Calculated properties

- hexagonal Co1 S1 Se1 Ti3 Zr3 [P$\bar{6}$, no. 174]: PBEsol+DMFT calculated band gap E$_g$ 0.00 eV
- rhombohedral Al2 As7 Ga1 In4 [R3m, no. 160], neutral $\mathrm{As_{In}}$ (site 2 of 4), 42 atoms/cell: r²SCAN+D4 calculated E$_{gap}$ (HOMO-LUMO) 0.185 eV